compound; space group; case; method; lesser of the H₂ and O₂ evolution margins in neutral water at the lowest-energy facet with the HSE06 hybrid functional [eV]
Ba2CdTeO6; I4/m; (101) face, against: water; band alignment (HSE06, as a correction to r2SCAN+rVV10); 0.15